Simulation summary

[rev-vdW-DF2] AlHF₂* → AlF₂* + H* on Mo(110) (remark: this method puts whole depositions too far uphill; a bond is so stretched that an adsorbate may be little more than its pieces): ΔE_r (each adsorbed species calculated separately) = -0.01 eV
[r2SCAN+rVV10//rev-vdW-DF2] AlHCl* → AlCl* + H* on Ru(0001) (remark: this method puts whole depositions too far uphill): ΔE_r (each adsorbed species calculated separately) = -0.05 eV